solute N atom at the [001] symmetric tilt CSL boundary Σ17(410) in fcc Cu, Cu-site substitution at the site of greatest compression, GB area per solute 0.79 nm² by r²SCAN (remark: this method missed its lab check) → segregation energy from an interstitial site in bulk Cu (negative if bound) -0.24 eV